With PET-MAD-S 1.6 (machine-learned potential), we obtain for CsGeI2Br (P4/mmm) a lowest q = 0 optical phonon frequency ν_opt (minus sign if imaginary) of -119.6 1/cm.
Calculations on the Ta-Mo compound Ta3Mo4 (C2/m) with PET-OMAD-S (machine-learned potential) yield a lowest q = 0 optical phonon frequency ν_opt (minus sign if imaginary) of 102.6 1/cm.
With LDA, we obtain for In2BP2As (Imm2) a lowest q = 0 optical phonon frequency ν_opt (minus sign if imaginary) of 62.36 1/cm.
With PBE, we obtain for YIn2AlN4 (yttrium indium aluminum nitride) (I4/mmm) a lowest q = 0 optical phonon frequency ν_opt (minus sign if imaginary) of -296.1 1/cm.
With GFN1-xTB (tight binding), we obtain for BN (P-6m2) (+3% biaxial strain in the (0001) plane, other dimensions held) a lowest q = 0 optical phonon frequency ν_opt (minus sign if imaginary) of 12.74 1/cm.
With r2SCAN, we obtain for Al2PAs (P3m1) (-0.75% biaxial strain in the (0001) plane) a lowest q = 0 optical phonon frequency ν_opt (minus sign if imaginary) of 52.24 1/cm, a direction-averaged optical dielectric constant of 7.736, an orientationally averaged refractive index in the long-wavelength limit of 2.781 and a signed birefringence (n_ε − n_ω) of 0.013.
Calculations on magnesium metastannate (R-3) (on the lattice of MgTiO3) with MACE-MPA-0 (machine-learned potential) yield a lowest q = 0 optical phonon frequency ν_opt (minus sign if imaginary) of 153.7 1/cm.
Calculations on zirconium chloride (P2/c) (+0.75% biaxial strain in the (010) plane) with PBE+D3(BJ) yield a lowest q = 0 optical phonon frequency ν_opt (minus sign if imaginary) of 41.14 1/cm, a direction-averaged optical dielectric constant of 3.341 and an orientationally averaged refractive index in the long-wavelength limit of 1.828.
With TPSS, we obtain for NbMo3 (Pm-3m) a lowest q = 0 optical phonon frequency ν_opt (minus sign if imaginary) of 130.7 1/cm.
Calculations on NaLi2Bi3S6 (sodium lithium bismuth sulfide) (C2/m) with PBE yield a lowest q = 0 optical phonon frequency ν_opt (minus sign if imaginary) of -28.92 1/cm, a direction-averaged optical dielectric constant of 9.067 and an orientationally averaged refractive index in the long-wavelength limit of 3.011.
With PET-OMat-S (machine-learned potential), we obtain for the Ti-Mo-Al compound TiMoAl (P3m1) a lowest q = 0 optical phonon frequency ν_opt (minus sign if imaginary) of -85.77 1/cm.
With SevenNet-0+D3(BJ) (machine-learned potential), we obtain for CuAg2TeS3I (Cm) a lowest q = 0 optical phonon frequency ν_opt (minus sign if imaginary) of 25.14 1/cm.
With r2SCAN, we obtain for HfSnSe4 (hafnium tin selenide) (Imma) (on the lattice of HfSnS4) a lowest q = 0 optical phonon frequency ν_opt (minus sign if imaginary) of 24.51 1/cm.
Calculations on the Ti-Mo-Al compound Ti4MoAl3 (Cm) with PET-OMAD-S (machine-learned potential) yield a lowest q = 0 optical phonon frequency ν_opt (minus sign if imaginary) of 96.75 1/cm.
With Stillinger-Weber (force field), we obtain for Cd3ZnSe2Te2 (P3m1) (-1.5% uniaxial strain along [0001]) a lowest q = 0 optical phonon frequency ν_opt (minus sign if imaginary) of 39.03 1/cm.
With r2SCAN, we obtain for Ta2Nb3N5 (tantalum niobium nitride) (P-6m2) (-2.25% biaxial strain in the (0001) plane) a lowest q = 0 optical phonon frequency ν_opt (minus sign if imaginary) of 96.05 1/cm.
With PBE, we obtain for potassium iodide (P63/mmc) (at 2 GPa) a lowest q = 0 optical phonon frequency ν_opt (minus sign if imaginary) of 58.47 1/cm and a direction-averaged optical dielectric constant of 3.011. In experiments on KI (Fm-3m) at ambient pressure, the electronic permittivity is 2.64 (squared refractive index extrapolated from visible to infinite wavelength).
Calculations on InGa2PBi2 (P3m1) with PET-OMat-S (machine-learned potential) yield a lowest q = 0 optical phonon frequency ν_opt (minus sign if imaginary) of 24.96 1/cm.
With MEAM (force field), we obtain for B2 CoFe (-1% biaxial strain in the (001) plane) a lowest q = 0 optical phonon frequency ν_opt (minus sign if imaginary) of 287.1 1/cm.
With PBE, we obtain for a two-dimensional structure of boron monophosphide a lowest q = 0 optical phonon frequency ν_opt (minus sign if imaginary) of 298.6 1/cm.
Calculations on GeSi3 (Imm2) (+1.5% biaxial strain in the (010) plane, other dimensions held) with GFN1-xTB (tight binding) yield a lowest q = 0 optical phonon frequency ν_opt (minus sign if imaginary) of 71.06 1/cm.
Calculations on NiZnSn2 (P-3m1) (at 7.5 GPa) with PBEsol yield a lowest q = 0 optical phonon frequency ν_opt (minus sign if imaginary) of 142.7 1/cm.
With SevenNet-0 (machine-learned potential), we obtain for NaTlSb2Se4 (C2/m) (+1% uniaxial strain along [001]) a lowest q = 0 optical phonon frequency ν_opt (minus sign if imaginary) of 30.09 1/cm.
Calculations on Mg2AsI (R3m) (on the lattice of Mg2AsBr) with PBE+D3(BJ) yield a lowest q = 0 optical phonon frequency ν_opt (minus sign if imaginary) of 44.40 1/cm.
With RPBE, we obtain for YInN2 (yttrium indium nitride) (P4/mmm) a lowest q = 0 optical phonon frequency ν_opt (minus sign if imaginary) of 115.0 1/cm.
With PBEsol, we obtain for the Mg-Hg-Zn compound MgHgZn2 (Fm-3m) a lowest q = 0 optical phonon frequency ν_opt (minus sign if imaginary) of 95.25 1/cm.
With MACE-MPA-0 (machine-learned potential), we obtain for Mg4SSe3 (R3m) a lowest q = 0 optical phonon frequency ν_opt (minus sign if imaginary) of 44.11 1/cm.
Calculations on Si4GeC3 (P-43m) with PET-OMat-S (machine-learned potential) yield a lowest q = 0 optical phonon frequency ν_opt (minus sign if imaginary) of 202.0 1/cm.
With PBEsol, we obtain for ScGa2AlO6 (scandium gallium aluminum oxide) (R3) a lowest q = 0 optical phonon frequency ν_opt (minus sign if imaginary) of 184.4 1/cm, a direction-averaged optical dielectric constant of 4.255, an orientationally averaged refractive index in the long-wavelength limit of 2.063 and a signed birefringence (n_ε − n_ω) of -0.051.
With PBEsol, we obtain for 2H-carborundum (P63mc) (+2.4% biaxial strain in the (10-10) plane) a lowest q = 0 optical phonon frequency ν_opt (minus sign if imaginary) of 252.2 1/cm.
Calculations on Mg3SeTe2 (Imm2) with CHGNet 0.3.0 (machine-learned potential) yield a lowest q = 0 optical phonon frequency ν_opt (minus sign if imaginary) of 39.64 1/cm.
Calculations on InGaS2 (indium gallium sulfide) (P-3m1) (-0.75% biaxial strain in the (0001) plane) with PBE+D3(BJ) yield a lowest q = 0 optical phonon frequency ν_opt (minus sign if imaginary) of 22.84 1/cm.